Calculated properties

compound, system, theory, remark, result
interstitial O in a stack of monoclinic ZrO2(010) between TiN(001) electrodes with 5.5 extra O per nm², "d = 1.8 Å from the electrode's outermost plane, interface 2, 9.2×10¹³ cm^-2", LAK, one site in one model; the defect moves or rebonds away from this site, "number of electrons the electrode gains from the defect, from Bader analysis -0.90; atoms-in-molecules (AIM) net charge on the oxygen atom -1.13 e"
O site occupied by N in a stack of amorphous Al2O3 between two Mo(110) contacts with an extra 6.2 O per nm², "interface #1, 1.0 Å from the electrode's outermost atomic layer, first shell of 1 Al and 3 Mo, 8.9×10¹³/cm²", PBEsol, one site in one model; the defect moves or rebonds away from this site, "number of electrons the electrode gains from the defect, from Bader analysis -0.14; atoms-in-molecules (AIM) net charge on the nitrogen atom -1.55 e"
N on O's site in a stack of amorphous Al2O3 between TaN(001) electrodes with 4.8 more O per nm², "2.1 Å from the electrode's outer plane at interface 1, at a site bonded to 2 Al + 1 Ta, 8.0×10¹³ per cm²", HSE06, one site in one model, "number of electrons the electrode gains from the defect, from Bader analysis -0.21; atoms-in-molecules (AIM) net charge on the nitrogen atom -1.71 e"
interstitial O in a stack of monoclinic HfO2(010) between TiN(001) electrodes with 3.7 extra O per nm², "d = 2.0 Å from the electrode's outermost plane, interface 2, 9.4×10¹³ cm^-2", PBEsol, one site in one model, "number of electrons the electrode gains from the defect, from Bader analysis -0.95; atoms-in-molecules (AIM) net charge on the oxygen atom -1.25 e"
oxygen vacancy in an O-excess (6.2 nm⁻²) stack of amorphous HfO2 between W(110) electrodes, "N = 8.8×10¹³ cm⁻², a-HfO2 site coordinated to 3 Hf, 9.6 Å from the electrode's outermost plane at interface 1", LAK, one site in one model; only metastable here; unstable Bader basins, "number of electrons the electrode gains from the defect, from Bader analysis 0.01"
substitutional Ti_Hf in a Mo(110)/m-HfO2(010)/Mo(110) stack with 5.6 excess O atoms per nm², "in monoclinic HfO2, 3.2 Å from the outermost electrode layer at interface 1, site with 7 O nearest neighbours, areal density 9.4×10¹³ cm⁻²", HSE06, one site in one model, "number of electrons the electrode gains from the defect, from Bader analysis -0.04; atoms-in-molecules (AIM) net charge on the titanium atom 2.40 e"
interstitial O in a heterostructure of amorphous HfO2 between TaN(001) electrodes, "d = 1.9 Å from the electrode's outermost plane, interface 2, 8.0×10¹³ cm^-2", HSE06, one site in one model, "number of electrons the electrode gains from the defect, from Bader analysis -1.13; atoms-in-molecules (AIM) net charge on the oxygen atom -1.35 e"
H on O's site in a stack of orthorhombic Hf0.5Zr0.5O2 between W(001) electrodes, "1.9 Å from the electrode's outer plane at interface 1, at a site bonded to 2 Hf + 1 W, 7.5×10¹³ per cm²", PBEsol, one site in one model, "number of electrons the electrode gains from the defect, from Bader analysis 0.32; atoms-in-molecules (AIM) net charge on the hydrogen atom -0.60 e"
"interstitial N in a stack of a-SiO2 between Ru(0001) electrodes, O-enriched by 1.1 per nm²", "d = 1.0 Å from the electrode's outermost plane, interface 1, 10.5×10¹³ cm^-2", LAK, one site in one model, "number of electrons the electrode gains from the defect, from Bader analysis -0.96; atoms-in-molecules (AIM) net charge on the nitrogen atom -0.98 e"
N in place of O in the a-Al2O3 stack between TiN(001) electrodes, "interface #1, 2.1 Å from the electrode's outermost atomic layer, first shell of 3 Al and 1 Ti, 8.6×10¹³/cm²", LAK, one site in one model, "number of electrons the electrode gains from the defect, from Bader analysis -0.56; atoms-in-molecules (AIM) net charge on the nitrogen atom -2.29 e"
N on O's site in a stack of amorphous HfO2 and amorphous SiO2 between TiN(001) electrodes with 1.7 more O per nm², "10.5 Å from the electrode's outer plane at interface 1 (with the amorphous HfO2) and 1.7 Å from the boundary between the oxides, in the amorphous HfO2, at a site bonded to 3 Hf, 8.6×10¹³ per cm²", r²SCAN, one site in one model, "number of electrons the electrode gains from the defect, from Bader analysis -0.51; atoms-in-molecules (AIM) net charge on the nitrogen atom -1.73 e; distance from the N atom to its nearest bonded neighbour, Hf 2.05 angstrom"
substitutional Ti on the Hf site in the TiN(111)/orthorhombic Hf0.5Zr0.5O2/TiN(111) stack with 5.6 extra O atoms per nm², "7-fold O-coordinated site in o-Hf0.5Zr0.5O2, 3.0 Å from the outer electrode plane at interface 1, 6.3×10¹³ cm⁻²", HSE06, one site in one model; includes a false magnetism of the electrode, "number of electrons the electrode gains from the defect, from Bader analysis -0.47; atoms-in-molecules (AIM) net charge on the titanium atom 1.86 e"
F substituting for O in amorphous HfO2 sandwiched between Pt(111) electrodes, "N = 9.9×10¹³ cm⁻², a-HfO2 site coordinated to 4 Hf, 9.0 Å from the electrode's outermost plane at interface 1", r²SCAN, one site in one model, "number of electrons the electrode gains from the defect, from Bader analysis 0.44; atoms-in-molecules (AIM) net charge on the fluorine atom -0.82 e; distance from the F atom to its nearest bonded neighbour, Hf 2.23 angstrom"
"substitutional Al_Si in the a-SiO2-based stack between TiN(001) electrodes, O excess 1.7 nm⁻²", "interface #1, 2.1 Å from the electrode's outermost atomic layer, first shell of 1 N and 3 O, 8.6×10¹³/cm²", PBEsol, one site in one model, "number of electrons the electrode gains from the defect, from Bader analysis -0.52; atoms-in-molecules (AIM) net charge on the aluminum atom 2.50 e"
"O_i in an amorphous-Al2O3 stack bounded by W(110) electrodes, with 6.2 more O atoms per nm²", "d = 1.4 Å from the electrode's outermost plane, interface 1, 8.8×10¹³ cm^-2", HSE06, one site in one model; unstable Bader basins, "number of electrons the electrode gains from the defect, from Bader analysis -1.06; atoms-in-molecules (AIM) net charge on the oxygen atom -1.26 e"
oxygen vacancy in Pt(111)/a-Al2O3/Pt(111) stack, "interface #2, 2.2 Å from the electrode's outermost atomic layer, first shell of 2 Al and 1 Pt, 9.9×10¹³/cm²", HSE06, one site in one model; run without spin, "number of electrons the electrode gains from the defect, from Bader analysis 1.11"
F on O's site in a stack of amorphous SiO2 between Mo(110) electrodes with 1.8 more O per nm², "4.6 Å from the electrode's outer plane at interface 1, in the amorphous SiO2, at a site bonded to 2 Si, 8.9×10¹³ per cm²", LAK, one site in one model; includes another atom's leaving its site, "number of electrons the electrode gains from the defect, from Bader analysis -0.76; atoms-in-molecules (AIM) net charge on the fluorine atom -0.87 e"
N substituting for O in amorphous Al2O3 sandwiched between Ru(0001) electrodes, "interface #1, 1.4 Å from the electrode's outermost atomic layer, first shell of 2 Al and 1 Ru, 10.5×10¹³/cm²", PBEsol, one site in one model; the defect moves or rebonds away from this site, "number of electrons the electrode gains from the defect, from Bader analysis 0.22; atoms-in-molecules (AIM) net charge on the nitrogen atom -1.21 e"
"F in place of O in the a-Ta2O5 stack between TiN(001) electrodes, with an added 5.2 O/nm²", "interface #1, 2.0 Å from the electrode's outermost atomic layer, first shell of 1 Ta and 1 Ti, 8.6×10¹³/cm²", PBEsol, one site in one model, "number of electrons the electrode gains from the defect, from Bader analysis 0.31; atoms-in-molecules (AIM) net charge on the fluorine atom -0.73 e"
Ta_Hf in the TaC(001)/m-HfO2(001)/TaC(001) stack, "3.3 Å from the electrode's outer plane at interface 1, in the monoclinic HfO2, at a site bonded to 1 C + 5 O, 7.5×10¹³ per cm²", LAK, one site in one model; the defect moves or rebonds away from this site; includes another atom's leaving its site, "number of electrons the electrode gains from the defect, from Bader analysis 0.73; atoms-in-molecules (AIM) net charge on the tantalum atom 2.71 e"
La on Si's site in a stack of amorphous SiO2 between TaN(001) electrodes with 4.0 more O per nm², "3.7 Å from the electrode's outer plane at interface 1, in the amorphous SiO2, at a site bonded to 4 O, 8.0×10¹³ per cm²", r²SCAN, one site in one model; includes another atom's leaving its site, "number of electrons the electrode gains from the defect, from Bader analysis -0.37; distance from the La atom to its nearest bonded neighbour, O 2.22 angstrom; atoms-in-molecules (AIM) net charge on the lanthanum atom 2.26 e"